Computed values

DFT-r2SCAN predicts that the (111) surface of YCu2O4 (space group C2/c) (ending in O over YO, from the bulk band edges) has an ionisation energy of 5.22 eV.
r2SCAN+rVV10 predicts that UAuRbSe₃(130) (space group No. 63) (outermost layer Au, subsurface Rb, from the bulk band edges) has an ionisation energy of 4.29 eV.
DFT-HSE06 gives Al₂Sr₃N₄(101) (space group No. 52) (outermost layer Sr, subsurface Sr and N, from the bulk band edges) an ionisation energy of 2.46 eV.
r2SCAN+U gives the (210) surface of NiSb2O4 (space group P42/mbc) (ending in 2 O (out of Ni2Sb2O4) over Sb (out of SbO2), Sb (out of SbO2), O, O (out of SbO2), Ni2SbO2 (out of Ni2Sb2O4) and SbO2, from the bulk band edges) an ionisation energy of 6.61 eV.